According to r²SCAN, the neutral iron vacancy (V_{Fe}) (site 1 of 4) in Co₃Fe₁₃ in No. 123 (32-atom cell) has a mean outward displacement of first-shell atoms from the defect site of -0.101 Å and a maximum host-atom displacement of 0.101 Å.

According to r²SCAN+D3(BJ), the neutral zirconium vacancy (V_{Zr}) (next to 6 Te) in Zr₃Se₂Te₄ in No. 164 (36-atom cell) has a mean outward displacement of first-shell atoms from the defect site of -0.032 Å and a maximum host-atom displacement of 0.084 Å.

According to r²SCAN, the neutral gold vacancy (V_{Au}) (site 1 of 4) in Au₈Pd₃ in No. 12 (33-atom cell) has a mean outward displacement of first-shell atoms from the defect site of -0.047 Å and a maximum host-atom displacement of 0.088 Å.

According to r²SCAN+D3(BJ), the neutral selenium vacancy (V_{Se}) (site 1 of 2) in ordered InTe₀.₅Se₀.₅ in No. 156 (32-atom cell) has a mean outward displacement of first-shell atoms from the defect site of -0.242 Å and a maximum host-atom displacement of 0.242 Å.